Crystal & Space group & Theory & CIE L* & a* & CIELAB yellow-blue coordinate b* & CIELAB chroma C* \\
\hline
Zr$_{10}$MoBi$_5$ & I422 & r2SCAN meta-GGA & 75 & 1 & 3 & 4 \\
Ca$_2$Sc$_4$Bi$_3$O$_2$ & I4/mmm & r2SCAN meta-GGA & 62 & -1 & -7 & 7 \\
Ti$_3$GeO & Cmcm & r2SCAN meta-GGA & 79 & -2 & 6 & 6 \\
V$_2$MoMn$_3$ & P4/mmm & r2SCAN meta-GGA & 75 & 1 & 0.00 & 1 \\
HfSe & I41md & r2SCAN meta-GGA & 73 & -1 & 3 & 3 \\
Zr$_{12}$AgIn$_3$ & P4/mmm & r2SCAN meta-GGA & 80 & 0.00 & 5 & 5 \\
CaLa$_3$N & Pm$\bar{3}$m & r2SCAN+rVV10 & 81 & 3 & 11 & 11 \\
Sc$_3$Cu$_6$Ga$_5$ & Immm & r2SCAN meta-GGA & 77 & 4 & 7 & 8 \\
Y$_3$ScS$_4$ & Cmmm & r2SCAN meta-GGA & 89 & -4 & 35 & 35 \\
LaYTe$_2$ & R$\bar{3}$m & r2SCAN+rVV10 & 55 & 16 & 26 & 31 \\
Ca$_4$PtBi & C2/c & r2SCAN meta-GGA & 66 & -1 & -1 & 2 \\
Zr$_2$RuRh & P4/mmm & r2SCAN meta-GGA & 73 & 3 & 2 & 3 \\